{"formula": "monoclinic ZrO2", "sg": "P21/c", "case": "vacancy on O's site, fourfold O site, charge +2", "xc": "r²SCAN", "remark": "a lower structure may have been missed; this charge state may not be the stable one", "distance from the vacant site to O (the 4th nearest O) [Å]": 2.51}
{"formula": "aqueous cleavage of the Ga-O bond of Ga(OH)2(H2O)-OIn(OH)2(H2O) (a cluster model of an oxide of In, Ga, Zn or Sn, such as IGZO or ITO) by H2O2 (keeping its O-O bond)", "case": "3 further explicit waters, etchant at 1 mol/L, a path on which the metal first binds the new group", "xc": "ωB97M-V/SMD//B3LYP-D4", "remark": "this method missed its lab check; the change with temperature is unreliable; the metal has fewer neighbors than in many solids, so may react far more easily than its film; the metal may hold too few waters; ωB97M-V's barriers on metals are below measured ones; forms with a further bridge, which can be much lower, were left out", "Gibbs energy barrier at 80 °C (largest rise from the reactants or any minimum reached first) [kJ/mol]": 39.6, "log10 of the Eyring rate per bond in s⁻¹ (80 °C, 1 mol/L of etchant)": 7.0}